DFT results

According to r2SCAN, Ni₂CuIn in I-4m2 has an enthalpy of formation of -0.01 eV per atom.
At the LDA level, CdMgTe₂ in Pmm2 (remark: doubtful: it includes the strain energy of another functional's geometry) shows an enthalpy of formation of -0.59 eV per atom.
At the BEEF-vdW level, TiTaC₂ in P4mm shows an enthalpy of formation of -0.81 eV per atom.
According to PET-OMat-S (machine-learned potential), MnRuAuAl in F-43m has an enthalpy of formation of -0.23 eV per atom.
At the r2SCAN level, Ti₂GeSi₃ in Cm shows an enthalpy of formation of -0.30 eV per atom.
At the r2SCAN level, In₂AlGaS₄ in I-42m shows an enthalpy of formation of -0.88 eV per atom.
According to SevenNet-l3i5 (machine-learned potential), Hf₃ZrSe₈ in P-3m1 (remark: doubtful: it includes the strain energy of another functional's geometry) has an enthalpy of formation of -1.33 eV per atom.
According to OFR2, TiAu₂Zn in P4/mmm has an enthalpy of formation of -0.34 eV per atom.